Calculated properties

BaMgAu₂Zn [I-4m2, no. 119] by PET-OMAD-S (machine-learned potential) → lowest optical phonon at the zone centre (negative if imaginary) 65.79 cm⁻¹